Simulation summary

- CrB-type ZrPd: r²SCAN-L atomic volume 19.2 Å³/atom